{"compound": "Y6NbO12", "space_group": "No. 148", "method": "r²SCAN", "D_calc [g/cc]": 5.29, "decomposition energy ΔEd (compound minus competing phases) [meV per atom]": 30, "E_coh per atom [eV/atom]": 7.05, "electronic DOS g(EF) [per eV per atom]": 0.45}
{"compound": "CsTa9GaTe4", "space_group": "No. 123", "method": "r²SCAN", "D_calc [g/cc]": 10.71, "decomposition energy ΔEd (compound minus competing phases) [meV per atom]": 156, "E_coh per atom [eV/atom]": 5.86, "electronic DOS g(EF) [per eV per atom]": 0.58}
{"compound": "U3Hf6P10", "space_group": "P1", "method": "r²SCAN", "D_calc [g/cc]": 9.07, "E_coh per atom [eV/atom]": 5.98, "electronic DOS g(EF) [per eV per atom]": 0.408}
{"compound": "Mg6Ni16Si7", "space_group": "No. 225", "method": "r²SCAN", "D_calc [g/cc]": 6.05, "decomposition energy ΔEd (compound minus competing phases) [meV per atom]": -59, "E_coh per atom [eV/atom]": 4.58, "electronic DOS g(EF) [per eV per atom]": 0.58}
{"compound": "CuGaAlO3(OH)", "space_group": "No. 31", "method": "r2SCAN+D4", "D_calc [g/cc]": 5.04, "decomposition energy ΔEd (compound minus competing phases) [meV per atom]": 23}
{"compound": "pyrite-type PbO2", "space_group": "No. 205", "observed": "PbO2 (P42/mnm): density = 9.3 g/cm³, cohesive energy = 3.34 eV per atom (heats of formation)", "method": "r²SCAN", "D_calc [g/cc]": 10.28, "decomposition energy ΔEd (compound minus competing phases) [meV per atom]": 35, "E_coh per atom [eV/atom]": 3.76, "electronic DOS g(EF) [per eV per atom]": 0.04}
{"compound": "Hf6OsTe2", "space_group": "No. 189", "method": "r²SCAN", "D_calc [g/cc]": 13.34, "decomposition energy ΔEd (compound minus competing phases) [meV per atom]": 64, "E_coh per atom [eV/atom]": 6.14, "electronic DOS g(EF) [per eV per atom]": 0.50}
{"compound": "CaMgSnS4", "space_group": "Pmc21", "method": "r2SCAN+rVV10", "D_calc [g/cc]": 3.61, "decomposition energy ΔEd (compound minus competing phases) [meV per atom]": 28, "E_coh per atom [eV/atom]": 4.20}